First-principles data

Within PBEsol on rescaled r2SCAN geometries, a freestanding (111) thin film (t = 1.19 nm) of Au in Fm-3m (5-atomic-layer slab, ordered Cl adsorption on the top side at a coverage of 6.8 × 10¹⁴ atoms/cm²) (remark: not checked against measurements; the adsorbed atoms are so close that they probably repel and overlap) is found to have an adsorption energy per Cl atom (against ½ Cl2, negative if bound, without zero-point energy) of -0.61 eV.
Within PBEsol on rescaled r2SCAN geometries, a freestanding (101) thin film (t = 1.19 nm) of MoSi2 in I4/mmm (12 atomic layers, Si termination top and bottom, bulk-truncated d12(Si–Mo) = 0.99 Å, ordered Cl adatoms (7.4 nm⁻²) on the top face only) (remark: not checked against measurements; the adsorbed atoms are so close that they probably repel and overlap) is found to have an adsorption energy per Cl atom (against ½ Cl2, negative if bound, without zero-point energy) of -2.36 eV.